Calculated properties

Q: What does r²SCAN with HSE06 band edges give for a Mn substitutional on Cd in orthorhombic NaCdAs in Pnma (in the growth that favours it most)?
A: The formation energy in the +2 charge state with the Fermi level at the valence band maximum is 0.97 eV and the formation energy in the 0 charge state with the Fermi level at the valence band maximum is 0.34 eV.

Q: What does r²SCAN with HSE06 band edges give for a Bi-on-Mg antisite defect in trirutile-type Bi₂MgO₆ (in equilibrium with the phases into which the crystal would decompose) (remark: further charges may be stable; Its formation energy is below zero at every Fermi level, so either the crystal takes up this defect in bulk, or a competing phase that would limit it isn't listed)?
A: The formation energy in the +2 charge state with the Fermi level at the valence band maximum is -2.42 eV.

Task: estimate the r²SCAN with HSE06 band edges result for a Si substitutional on vanadium in monoclinic LaV₃O₉ in P2₁/m (site 2e at 0.74 0.25 0.35, in the growth that favours it most).
Answer: formation energy in the +2 charge state with the Fermi level at the valence band maximum 1.56 eV, formation energy in the 0 charge state with the Fermi level at the valence band maximum 2.56 eV and formation energy in the -1 charge state with the Fermi level at the valence band maximum 3.96 eV

Task: estimate the r²SCAN with HSE06 band edges result for a Cl substitutional on O in tetragonal WO₃ in P4̄2₁m (site 4e at 0.24 0.74 0.51, in the growth that favours it most) (remark: further charges may be stable; The perfect crystal gains by a distortion that a defect or a carrier set off in another calculation, so it is probably unstable at 0 K, and these numbers are for the undistorted form).
Answer: formation energy in the 0 charge state with the Fermi level at the valence band maximum 0.87 eV